Calculated properties

compound & symmetry & system & theory & density of states within about 0.4 eV of the Fermi level [states/eV per atom] \\
\hline
B2 TaRu & Pm-3m & - & r²SCAN-L & 1.367 \\
Pt$_8$Ru & I4/mmm & Pd atom occupying a Pt lattice site ($\mathrm{Pd_{Pt}}$) (next to 10 Pt and 2 Ru), site fraction 1/24 & r²SCAN & 1.467 \\